r²SCAN+rVV10 predicts that lanthanum tantalum hafnium bismuth oxide glass (La₀.₅Ta₀.₁₉Hf₀.₁₇Bi₀.₁₄O₁.₇₇₅) (remark: a learned potential made the glass; this method failed its lab check; its conductivities tend to be low) has a Allen-Feldman thermal conductivity (600 K) of 0.779 W/(m K).
r²SCAN+rVV10 gives amorphous Ta27Te73 oxide (remark: a learned potential made the glass; this method failed its lab check; its conductivities tend to be low) a Allen-Feldman thermal conductivity (600 K) of 0.637 W/(m K).
r²SCAN+rVV10 gives ZTO glass (Sn:Zn = 52:48) (remark: a learned potential made the glass; this method failed its lab check; its conductivities tend to be low) a Allen-Feldman thermal conductivity (600 K) of 0.910 W/(m K).
r²SCAN+rVV10 gives amorphous Hf54Si46 oxynitride with 50% N (remark: a learned potential made the glass; this method failed its lab check; its conductivities tend to be low) a Allen-Feldman thermal conductivity (600 K) of 0.859 W/(m K).
r²SCAN+rVV10 gives amorphous Si17Te83 (remark: a learned potential made the glass; this method failed its lab check; its conductivities tend to be low) a Allen-Feldman thermal conductivity (600 K) of 0.117 W/(m K).
r²SCAN+rVV10 predicts that Se-As-Ge glass (19 at.% As and 11 at.% Ge, balance Se) (remark: a learned potential made the glass; this method failed its lab check; its conductivities tend to be low) has a Allen-Feldman thermal conductivity (600 K) of 0.141 W/(m K).
r²SCAN+rVV10 gives Ge-S-Si glass (39 at.% S and 11 at.% Si, balance Ge) (remark: a learned potential made the glass; this method failed its lab check; its conductivities tend to be low) a Allen-Feldman thermal conductivity (600 K) of 0.265 W/(m K).
r²SCAN+rVV10 gives amorphous Ge5Se48Te47 (remark: a learned potential made the glass; this method failed its lab check; its conductivities tend to be low) a Allen-Feldman thermal conductivity (600 K) of 0.133 W/(m K).
r²SCAN+rVV10 gives SiC₂.₅₇₁ glass (2.176 g/cm3) (remark: a learned potential made the glass; this method failed its lab check; its conductivities tend to be low) a Allen-Feldman thermal conductivity (600 K) of 1.25 W/(m K).
r²SCAN+rVV10 predicts that zirconium aluminum niobium oxide glass (Zr₀.₅₇Al₀.₃₂Nb₀.₁₁O₁.₈₉₅) (remark: a learned potential made the glass; this method failed its lab check; its conductivities tend to be low) has a Allen-Feldman thermal conductivity (100 K) of 0.462 W/(m K), a Allen-Feldman thermal conductivity (150 K) of 0.678 W/(m K), a Allen-Feldman thermal conductivity (200 K) of 0.840 W/(m K), a Allen-Feldman thermal conductivity (250 K) of 0.958 W/(m K), a Allen-Feldman thermal conductivity (400 K) of 1.15 W/(m K) and a Allen-Feldman thermal conductivity (500 K) of 1.21 W/(m K).
r²SCAN+rVV10 gives Ge-As-Se-Te glass (26 at.% As, 20 at.% Se and 10 at.% Te, balance Ge) (remark: a learned potential made the glass; this method failed its lab check; its conductivities tend to be low) a Allen-Feldman thermal conductivity (100 K) of 0.175 W/(m K), a Allen-Feldman thermal conductivity (150 K) of 0.188 W/(m K), a Allen-Feldman thermal conductivity (200 K) of 0.193 W/(m K), a Allen-Feldman thermal conductivity (250 K) of 0.195 W/(m K), a Allen-Feldman thermal conductivity (400 K) of 0.198 W/(m K) and a Allen-Feldman thermal conductivity (500 K) of 0.199 W/(m K).
r²SCAN+rVV10 predicts that silicon barium phosphorus oxide glass (Si₀.₇₁Ba₀.₁₉P₀.₁O₁.₈₆) (remark: a learned potential made the glass; this method failed its lab check; its conductivities tend to be low) has a Allen-Feldman thermal conductivity (100 K) of 0.353 W/(m K), a Allen-Feldman thermal conductivity (150 K) of 0.474 W/(m K), a Allen-Feldman thermal conductivity (200 K) of 0.560 W/(m K), a Allen-Feldman thermal conductivity (250 K) of 0.624 W/(m K), a Allen-Feldman thermal conductivity (400 K) of 0.742 W/(m K) and a Allen-Feldman thermal conductivity (500 K) of 0.786 W/(m K).
r²SCAN+rVV10 predicts that amorphous Hf67Lu18Ta9La6 oxide (remark: a learned potential made the glass; this method failed its lab check; its conductivities tend to be low) has a Allen-Feldman thermal conductivity (600 K) of 0.943 W/(m K).
r²SCAN+rVV10 gives Se-Ge glass (21 at.% Ge, balance Se) (remark: a learned potential made the glass; this method failed its lab check; its conductivities tend to be low) a Allen-Feldman thermal conductivity (600 K) of 0.133 W/(m K).
r²SCAN+rVV10 gives silicon aluminum zirconium oxide glass (Si₀.₆₈Al₀.₁₉Zr₀.₁₃O₁.₉₀₅) (remark: a learned potential made the glass; the cells have voids; this method failed its lab check; its conductivities tend to be low) a Allen-Feldman thermal conductivity (600 K) of 0.997 W/(m K).
r²SCAN+rVV10 gives tin gallium hafnium oxide glass (Sn₀.₅₁Ga₀.₃Hf₀.₁₉O₁.₈₅) (remark: a learned potential made the glass; this method failed its lab check; its conductivities tend to be low) a Allen-Feldman thermal conductivity (600 K) of 0.948 W/(m K).
r²SCAN+rVV10 predicts that silicon titanium lanthanum strontium oxide glass (Si₀.₅Ti₀.₂₅La₀.₁₆Sr₀.₀₉O₁.₈₃) (remark: a learned potential made the glass; this method failed its lab check; its conductivities tend to be low) has a Allen-Feldman thermal conductivity (100 K) of 0.387 W/(m K), a Allen-Feldman thermal conductivity (150 K) of 0.521 W/(m K), a Allen-Feldman thermal conductivity (200 K) of 0.614 W/(m K), a Allen-Feldman thermal conductivity (250 K) of 0.681 W/(m K), a Allen-Feldman thermal conductivity (400 K) of 0.798 W/(m K) and a Allen-Feldman thermal conductivity (500 K) of 0.840 W/(m K).
r²SCAN+rVV10 gives hafnium zirconium aluminum oxide glass (Hf₀.₆₇Zr₀.₂₅Al₀.₀₈O₁.₉₆) (remark: a learned potential made the glass; this method failed its lab check; its conductivities tend to be low) a Allen-Feldman thermal conductivity (100 K) of 0.420 W/(m K), a Allen-Feldman thermal conductivity (150 K) of 0.592 W/(m K), a Allen-Feldman thermal conductivity (200 K) of 0.723 W/(m K), a Allen-Feldman thermal conductivity (250 K) of 0.820 W/(m K), a Allen-Feldman thermal conductivity (400 K) of 0.976 W/(m K) and a Allen-Feldman thermal conductivity (500 K) of 1.02 W/(m K).
r²SCAN+rVV10 gives Te-Sb glass (44 at.% Sb, balance Te) (remark: a learned potential made the glass; this method failed its lab check; its conductivities tend to be low) a Allen-Feldman thermal conductivity (100 K) of 0.153 W/(m K), a Allen-Feldman thermal conductivity (150 K) of 0.160 W/(m K), a Allen-Feldman thermal conductivity (200 K) of 0.163 W/(m K), a Allen-Feldman thermal conductivity (250 K) of 0.164 W/(m K), a Allen-Feldman thermal conductivity (400 K) of 0.165 W/(m K) and a Allen-Feldman thermal conductivity (500 K) of 0.166 W/(m K).
r²SCAN+rVV10 gives AsSe₂S₂ glass (remark: a learned potential made the glass; this method failed its lab check; its conductivities tend to be low) a Allen-Feldman thermal conductivity (100 K) of 0.123 W/(m K), a Allen-Feldman thermal conductivity (150 K) of 0.129 W/(m K), a Allen-Feldman thermal conductivity (200 K) of 0.132 W/(m K), a Allen-Feldman thermal conductivity (250 K) of 0.133 W/(m K), a Allen-Feldman thermal conductivity (400 K) of 0.135 W/(m K) and a Allen-Feldman thermal conductivity (500 K) of 0.135 W/(m K).
r²SCAN+rVV10 gives Sb-Se-As glass (33 at.% Se and 17 at.% As, balance Sb) (remark: a learned potential made the glass; this method failed its lab check; its conductivities tend to be low) a Allen-Feldman thermal conductivity (600 K) of 0.182 W/(m K).
r²SCAN+rVV10 gives hafnium zirconium lanthanum yttrium oxide glass (Hf₀.₅₆Zr₀.₂La₀.₁₉Y₀.₀₅O₁.₈₈) (remark: a learned potential made the glass; this method failed its lab check; its conductivities tend to be low) a Allen-Feldman thermal conductivity (100 K) of 0.427 W/(m K), a Allen-Feldman thermal conductivity (150 K) of 0.586 W/(m K), a Allen-Feldman thermal conductivity (200 K) of 0.702 W/(m K), a Allen-Feldman thermal conductivity (250 K) of 0.784 W/(m K), a Allen-Feldman thermal conductivity (400 K) of 0.911 W/(m K) and a Allen-Feldman thermal conductivity (500 K) of 0.949 W/(m K).
r²SCAN+rVV10 predicts that HfMgON glass (33.9 at.% Hf, 6.5 at.% Mg, 30.4 at.% O and 29.2 at.% N) (remark: a learned potential made the glass; this method failed its lab check; its conductivities tend to be low) has a Allen-Feldman thermal conductivity (600 K) of 0.927 W/(m K).
r²SCAN+rVV10 predicts that Te-Ge-As glass (30 at.% Ge and 6 at.% As, balance Te) (remark: a learned potential made the glass; this method failed its lab check; its conductivities tend to be low) has a Allen-Feldman thermal conductivity (100 K) of 0.127 W/(m K), a Allen-Feldman thermal conductivity (150 K) of 0.131 W/(m K), a Allen-Feldman thermal conductivity (200 K) of 0.133 W/(m K), a Allen-Feldman thermal conductivity (250 K) of 0.134 W/(m K), a Allen-Feldman thermal conductivity (400 K) of 0.135 W/(m K) and a Allen-Feldman thermal conductivity (500 K) of 0.135 W/(m K).
r²SCAN+rVV10 predicts that germanium tantalum oxide glass (Ge₀.₅Ta₀.₅O₂.₂₅) (remark: a learned potential made the glass; this method failed its lab check; its conductivities tend to be low) has a Allen-Feldman thermal conductivity (100 K) of 0.350 W/(m K), a Allen-Feldman thermal conductivity (150 K) of 0.454 W/(m K), a Allen-Feldman thermal conductivity (200 K) of 0.523 W/(m K), a Allen-Feldman thermal conductivity (250 K) of 0.573 W/(m K), a Allen-Feldman thermal conductivity (400 K) of 0.660 W/(m K) and a Allen-Feldman thermal conductivity (500 K) of 0.690 W/(m K).
r²SCAN+rVV10 gives As-Se-Te glass (37 at.% Se and 25 at.% Te, balance As) (remark: a learned potential made the glass; this method failed its lab check; its conductivities tend to be low) a Allen-Feldman thermal conductivity (100 K) of 0.129 W/(m K), a Allen-Feldman thermal conductivity (150 K) of 0.135 W/(m K), a Allen-Feldman thermal conductivity (200 K) of 0.137 W/(m K), a Allen-Feldman thermal conductivity (250 K) of 0.139 W/(m K), a Allen-Feldman thermal conductivity (400 K) of 0.140 W/(m K) and a Allen-Feldman thermal conductivity (500 K) of 0.140 W/(m K).
r²SCAN+rVV10 predicts that amorphous Hf59Al18Zr18Ti5 oxide (remark: a learned potential made the glass; this method failed its lab check; its conductivities tend to be low) has a Allen-Feldman thermal conductivity (600 K) of 1.06 W/(m K).
r²SCAN+rVV10 predicts that hafnium zirconium lanthanum aluminum oxide glass (Hf₀.₃₈Zr₀.₂₉La₀.₂₁Al₀.₁₂O₁.₈₃₅) (remark: a learned potential made the glass; this method failed its lab check; its conductivities tend to be low) has a Allen-Feldman thermal conductivity (600 K) of 0.950 W/(m K).
r²SCAN+rVV10 gives tantalum zirconium barium oxide glass (Ta₀.₆Zr₀.₃₂Ba₀.₀₈O₂.₂₂) (remark: a learned potential made the glass; this method failed its lab check; its conductivities tend to be low) a Allen-Feldman thermal conductivity (600 K) of 0.907 W/(m K).
r²SCAN+rVV10 predicts that silicon aluminum germanium oxide glass (Si₀.₇₃Al₀.₁₇Ge₀.₁O₁.₉₁₅) (remark: a learned potential made the glass; the cells have voids; this method failed its lab check; its conductivities tend to be low) has a Allen-Feldman thermal conductivity (100 K) of 0.441 W/(m K), a Allen-Feldman thermal conductivity (150 K) of 0.607 W/(m K), a Allen-Feldman thermal conductivity (200 K) of 0.720 W/(m K), a Allen-Feldman thermal conductivity (250 K) of 0.801 W/(m K), a Allen-Feldman thermal conductivity (400 K) of 0.945 W/(m K) and a Allen-Feldman thermal conductivity (500 K) of 0.997 W/(m K).
r²SCAN+rVV10 predicts that amorphous Si65H22N7C6 at 2.010 g/cm³ (remark: a learned potential made the glass; the alloy has partly unmixed; this method failed its lab check; its conductivities tend to be low) has a Allen-Feldman thermal conductivity (600 K) of 0.572 W/(m K).
r²SCAN+rVV10 predicts that IGTO glass (Sn:Ga:In = 65:29:6) (remark: a learned potential made the glass; this method failed its lab check; its conductivities tend to be low) has a Allen-Feldman thermal conductivity (600 K) of 0.995 W/(m K).